- 1L-SnSb$_2$Te$_4$/1L-Bi$_2$Se$_3$: r²SCAN+rVV10 with HSE06 band edges (remark: unreliable, as it has next to no gap; this method failed a lab check: barrier for holes) valence band step from SnSb$_2$Te$_4$ to Bi$_2$Se$_3$ -0.648 eV
- WSi2N4 on In2Se3-tet: r²SCAN+rVV10 with HSE06 band edges (remark: this method failed a lab check: barrier for holes) valence band step from WSi$_2$N$_4$ to In$_2$Se$_3$-tet 0.211 eV
- phosphorene on BiI3: r²SCAN+rVV10 with HSE06 band edges (remark: this method failed a lab check: barrier for holes) valence band step from phosphorene to BiI$_3$ -1.403 eV
- 1L-SnS/1L-MoSe$_2$: r²SCAN+rVV10 with HSE06 band edges (remark: this method failed a lab check: barrier for holes) valence band step from SnS to MoSe$_2$ -0.444 eV
- 1L-GaSe/1L-GeSe: r²SCAN+rVV10 with HSE06 band edges (remark: this method failed a lab check: barrier for holes) valence band step from GaSe to GeSe 1.368 eV
- Mo0.25W0.75S2 on PtS2: r²SCAN+rVV10 with HSE06 band edges (remark: this method failed a lab check: barrier for holes) valence band step from Mo$_{0.25}$W$_{0.75}$S$_2$ to PtS$_2$ -0.929 eV
- 1L-PtSSe/1L-W$_{0.5}$Mo$_{0.5}$S$_2$: r²SCAN+rVV10 with HSE06 band edges (remark: this method failed a lab check: barrier for holes) valence band step from PtSSe to W0.5Mo0.5S2 -0.019 eV
- 1L-W$_{0.25}$Mo$_{0.75}$Se$_2$/1L-PtSeS: r²SCAN+rVV10 with HSE06 band edges (remark: this method failed a lab check: barrier for holes) valence band step from W0.25Mo0.75Se2 to PtSeS -1.088 eV
- 1L-ZrNCl/1L-HfSeS: r²SCAN+rVV10 with HSE06 band edges (remark: this method failed a lab check: barrier for holes) valence band step from ZrNCl to HfSeS 1.247 eV
- 1L-W$_{0.75}$Mo$_{0.25}$Se$_2$/1L-ZrS$_2$: r²SCAN+rVV10 with HSE06 band edges (remark: this method failed a lab check: barrier for holes) valence band step from W0.75Mo0.25Se2 to ZrS2 -1.578 eV
- TiNBr on Bi2Te2S: r²SCAN+rVV10 with HSE06 band edges (remark: unreliable, as it has next to no gap; this method failed a lab check: barrier for holes) valence band step from TiNBr to Bi$_2$Te$_2$S 1.214 eV
- PtSe2 on SnSb2Te4: r²SCAN+rVV10 with HSE06 band edges (remark: this method failed a lab check: barrier for holes) valence band step from PtSe$_2$ to SnSb$_2$Te$_4$ 0.700 eV
- 1L-MoTeSe/1L-MoTe$_2$: r²SCAN+rVV10 with HSE06 band edges (remark: this method failed a lab check: barrier for holes) valence band step from MoTeSe to MoTe$_2$ 0.617 eV
- 1L-WSe$_2$/1L-antimonene: r²SCAN+rVV10 with HSE06 band edges (remark: this method failed a lab check: barrier for holes) valence band step from WSe$_2$ to antimonene 0.345 eV
- 1L-MoSi$_2$N$_4$/1L-BiI$_3$: r²SCAN+rVV10 with HSE06 band edges (remark: this method failed a lab check: barrier for holes) valence band step from MoSi$_2$N$_4$ to BiI$_3$ -0.835 eV
- 1L-PbI$_2$/1L-GaSe: r²SCAN+rVV10 with HSE06 band edges (remark: this method failed a lab check: barrier for holes) valence band step from PbI$_2$ to GaSe 0.456 eV